Calculated properties

DFT (PBE) predicts that a (001) slab of halite (common salt) (11.2 Å thin film) has a CBM depth below vacuum of 1.6 eV. When NaCl (rock salt, Fm-3m) is measured, the electron affinity is 0.5 eV (single crystal, from lowering of Na work function at Na colloids in NaCl, photoconductivity versus photoemission threshold).